Computed values

Compound & Space group & Functional & Electron effective mass [m_e] \\
\hline
KPbFe$_2$I$_8$ & P1 & r2SCAN+U+rVV10 & 12.00 \\